Computed values

Q: What does TASK give for a Ga vacancy near the interface of Al2O3 on GaN(0001) (in GaN, 0.8 Å from interface 1 (GaN (0001), Ga face, against Al<sub>2</sub>O<sub>3</sub>), 3 N + 1 O neighbours) (remark: one site in one model; the defect moves or rebonds away from this site; includes a wider rearrangement of the stack; not converged with the cell's size; the same calculation in HSE06 missed its lab check)?
A: The ε(+3/+2) − E<sub>VBM</sub>, GaN is 1.11 eV and the ε(+2/-2) − E<sub>VBM</sub>, GaN is 1.19 eV.